First-principles data

[HSE06] 4H-silicon carbide, Sc-for-Si substitution neighboring an O-for-C substitution, 4H polytype, charge 0, spin 1/2, on the hexagonal site of C and the quasi-cubic site of Si, about C1 symmetry, nucleus: Si with 4 C at 1.87 to 1.89 Å, 2.93 Å from the atom with the most spin: Voronoi spin population of the atom = 0.028 electrons, integrated s spin density inside the atomic PAW sphere = 0.004 electrons, p-projected spin magnetization within the atom's PAW sphere = 0.006 electrons, atomic d spin population ρd (PAW sphere) = 0.006 electrons
[ωB97M-V//ωB97X-D3(BJ)] intermediate of the gas-phase ligand exchange Mo((CH3)3CN)2(N(CH3)2)2 + AlH(CH3)2 → MoH((CH3)3CN)2(N(CH3)2) + Al(N(CH3)2)(CH3)2, singlet, with both the old and the new bonds (remark: not checked against measurements): enthalpy at 298 K with respect to the infinitely separated reactants = -140.9 kJ/mol
[HSE06] In on P's site near the interface of Al2O3 on In-terminated InP(001), 1.1 Å into the InP from interface 2, the lower cation-terminated (001) face of InP against Al2O3, at a site bonded to 4 In (remark: one site in one model; includes a wider rearrangement of the stack; this method missed its lab check): ε(+4/+2) − E_VBM, InP = 0.11 eV, energy from the +4/+2 defect transition level up to the InP CBM = 1.21 eV, +4/+2 trap level above the valence band edge of amorphous Al₂O₃ = 1.41 eV, (+4/+2) charge transition level below the CBM of amorphous Al₂O₃ = 4.03 eV, ε(+2/0) − E_VBM, InP = 0.92 eV, energy from the +2/0 defect transition level up to the InP CBM = 0.40 eV
[ωB97X-D3(BJ)] transition state of the gas-phase protolysis Rh(EtCp)(cod) + CH3OH → Rh(CH3O)(cod) + EtCpH, singlet path; EtCpH: 1-ethylcyclopentadiene, cod: 1,5-cyclooctadiene: magnitude of the imaginary wavenumber = 678 1/cm, overall charge on the first reactant's atoms by Hirshfeld (stockholder) partitioning = 0.12 e
[HSE06 ΔSCF on r2SCAN geometries] h-boron nitride (space group P6₃/mmc, No. 194), C-for-B substitution neighboring a Be-for-B substitution, at the measured lattice, charge 0, atom: N with 1 C at 1.33 Å, 1 B at 1.46 Å and 1 Be at 1.59 Å, 1.3 Å from the defect (remark: such values missed their lab check): N 1s core-level binding energy shift from the defect-free crystal = 0.41 eV
[LAK on r2SCAN geometries] a-InGaZnO (In:Ga:Zn = 1:4:1), In atom (bonded to 5 O and 1 H; to 5 O without the defect; 1.82 Å from the defect) at interstitial H (charge -1; as H on metal; nearest metals Zn at 1.7 Å, In at 1.8 Å, Ga at 2.8 Å, Ga at 2.9 Å and Ga at 3.4 Å) (remark: such values missed their lab check, which had only other elements; a learned potential made the glass; usually not the lowest form at this charge): ¹¹⁵In quadrupole coupling C_Q (eQV_zz/h) = -144 MHz
[r2SCAN with half a core hole] amorphous InGaZnO₄ with a low mass density of 5.24 g cm⁻³, O atom (neighbours Ga at 1.91 Å (which has 4 O), In at 2.18 Å (5 O), In at 2.22 Å (6 O), In at 2.23 Å (6 O)), defect-free, quenched sample 8, 1 eV broadening, energy scale calibrated to ZnO's measured peak (remark: not checked against measurements; a learned potential made the glass): O K-edge XANES peak height (absolute cross section, peak 1 of 2) = 0.97 Mb, O K-edge XAS peak cross-section (peak 2 of 2) = 1.21 Mb
[rev-vdW-DF2 with HSE06 band edges] zinc-blende CdTe (space group F-43m), interstitial Pd, with the pure elements as reservoirs (remark: a lower state may be missing; not checked against measurements): defect formation enthalpy with the Fermi energy at midgap = 0.77 eV, defect charge state q (EF at midgap) = 0.00 e
[optB86b-vdW on r2SCAN geometries] W (space group Im-3m), dissolved Rh (remark: the same calculation in r2SCAN missed its lab check on differences between solutes): equilibrium activation enthalpy of vacancy-assisted diffusion, with its most stable site as the zero of energy = 4.37 eV
[ωB97M-V//ωB97X-D3(BJ)] gas-phase conversion of BClI₂ to BI₃ via protonolysis by HI with release of HCl: enthalpy of reaction at 298 K = 27.6 kJ/mol, reaction Gibbs free energy (T = 100 °C, p = 1 bar) = 31.8 kJ/mol, reaction Gibbs free energy (T = 200 °C, p = 1 bar) = 33.1 kJ/mol, reaction Gibbs free energy (T = 300 °C, p = 1 bar) = 34.5 kJ/mol, reaction Gibbs free energy (T = 400 °C, p = 1 bar) = 35.8 kJ/mol
[HSE06-D3(BJ)//r2SCAN+rVV10 with a CCSD(T) cluster correction] F/NH-terminated β-Si₃N₄(0001) (6.0 F/nm², 6.0 NH/nm²), etch step (*N)SiF3 + COF2(g) → *N(COF) + SiF4(g) (COF2 breaking the last Si-N back bond; once the site has reacted with 2 HF), 1.50 nm² cell (remark: not checked against measurements): energy of adsorption before reaction (negative = favourable) = -0.34 eV, ΔE_rxn with reactants and products at infinite separation = -0.86 eV, reaction energy from separated reactants to adsorbed products = -1.17 eV
[rev-vdW-DF2] N₂H₄(ad) → 2 NH₂(ad) on Ir(211) (CH₂CHCH₂ precoverage: 1.8 nm⁻²), 1.09 nm² cell: N–N distance at the transition state (breaking bond) = 1.79 angstrom, imaginary frequency of the transition state (magnitude, rigid slab) = 436 1/cm, Bader charge on the adsorbate in the transition state (net) = 0.04 e, ZPVE correction to the forward barrier height = -0.09 eV